| crystal | symmetry | case | functional | remark | result |
|---|---|---|---|---|---|
| NiGaS2 | I212121 | at 600 K | DFT-r2SCAN | - | frequency below which heat is carried (50%) 54 cm-1; frequency below which heat is carried (90%) 120 cm-1 |
| YMgScSe4 | Imma | at 600 K | r2SCAN+rVV10 | - | lattice thermal conductivity 2.7 W/(m K); isotopically pure lattice thermal conductivity 2.7 W/(m K); lattice thermal conductivity in 100 nm grains 1.8 W/(m K); lattice thermal diffusivity 1.7 mm²/s; isochoric heat capacity 1.56 MJ/(m³ K); heat capacity weighted anharmonic linewidth percent of frequency 2.8 |
| Mg2Sc3CrS8 | R-3m | - | DFT-r2SCAN | - | mean phonon frequency (Mg) 252 cm-1; mean phonon frequency (Sc) 212 cm-1; mean phonon frequency (Cr) 210 cm-1; mean phonon frequency (S) 245 cm-1 |
| C12H12N10O10S2Zn | P-1 | - | r2SCAN+rVV10 and r2SCAN | - | strongest infrared line 1318 cm-1; strongest infrared line's intensity 1946 km/mol; total infrared intensity 13698 km/mol; highest polar longitudinal frequency 3273 cm-1 |
| In3AsSe3 | Pmn2_1 | - | r2SCAN+rVV10 and r2SCAN | signs depend on the cell's orientation | piezoelectric strain coefficient (d15) 3.8 pC/N; piezoelectric strain coefficient (d24) 15.0 pC/N; piezoelectric strain coefficient (d31) -0.9 pC/N; piezoelectric strain coefficient (d32) 2.3 pC/N; piezoelectric strain coefficient (d33) -0.1 pC/N |
| CaBiO(CO3)F | Pcca | holes | r2SCAN + spin-orbit coupling | The holes are so heavy that they may hop rather than move in bands, which the calculation assumes | Seebeck coefficient at 300 K (doping 1e+18 per cm³) 782 μV/K; Seebeck coefficient at 300 K (doping 1e+19 per cm³) 584 μV/K; Seebeck coefficient at 300 K (doping 1e+20 per cm³) 388 μV/K; Seebeck coefficient at 300 K (doping 1e+21 per cm³) 205 μV/K |
| Gd5Y3O12 | I2_12_12_1 | - | DFT-r2SCAN | - | energy above hull 0.0 meV/atom; cohesive energy 7.11 eV/atom; density 6.69 g/cm³ |
| SrAlGeF | P4/nmm | - | DFT-r2SCAN | - | vibrational free energy (50 K) 36 meV/atom; vibrational free energy (100 K) 33 meV/atom; vibrational free energy (200 K) 17 meV/atom; vibrational free energy (298 K) -10 meV/atom; vibrational free energy (600 K) -133 meV/atom; vibrational free energy (1000 K) -356 meV/atom |